With PBE, we obtain for tetragonal WSnS4 (space group I-4, #82) a directionally averaged hole effective mass (harmonic mean) of 0.707 m_0.

With r2SCAN+rVV10, we obtain for rhombohedral ScGaO3 (space group R32, #155) (remark: doubtful) a directionally averaged hole effective mass (harmonic mean) of 1.413 m_0.

Calculations on monoclinic ordered Sn0.5Si0.5O2 (space group C2/m, #12) with r2SCAN (remark: doubtful) yield a directionally averaged hole effective mass (harmonic mean) of 3.410 m_0.

Calculations on Sr2TiSnO6 (space group I4/m) (-3% biaxial strain in the (100) plane) with optB88-vdW (remark: doubtful) yield a directionally averaged hole effective mass (harmonic mean) of 1.684 m_0.

Calculations on Si3Ge3N8 (space group C2) with PBE (remark: doubtful) yield a directionally averaged hole effective mass (harmonic mean) of 1.425 m_0.

With PBE+D3(BJ), we obtain for monoclinic ordered MoS1.75Se0.25 (space group Cm, #8) a directionally averaged hole effective mass (harmonic mean) of 0.742 m_0.

With PBE, we obtain for monoclinic AlNbO4 (space group P21, #4) (remark: doubtful) a directionally averaged hole effective mass (harmonic mean) of 2.045 m_0.

Calculations on rhombohedral ordered Mg0.5Cd0.5SnO3 (space group R3, #146) ([0001] axis strained by +4.5%, remaining dimensions unchanged) with PBE yield a directionally averaged hole effective mass (harmonic mean) of 2.330 m_0.